Crystal, Case, Functional, Remark, Initial-state O 1s binding-energy shift (relative to its element's mean in the defect-free film) [eV], Initial-state O 1s binding-energy shift (relative to the same atom without the defect) [eV]
a-InGaO (In:Ga = 1:5), "O atom (bonded to 1 In and 3 Ga; 2.77 Å from the defect) at an O vacancy with two H 3.9 and 4.1 Å away (charge 0; as two H on metals; the missing O was bonded to 3 Ga; the metals nearest to the vacant site are Ga at 2.1 Å, Ga at 2.1 Å, Ga at 2.8 Å, Ga at 2.9 Å and Ga at 2.9 Å)", DFT-r2SCAN, not checked against measurements; a learned potential made the glass; includes a lasting rearrangement of the glass; with the core hole its sign may differ, 0.21, -0.20